{"formula": "Cu5In", "sg": "P-62m", "xc": "SevenNet-0 (machine-learned potential)", "lowest zone-centre optic mode frequency (negative when imaginary) [1/cm]": 89.59}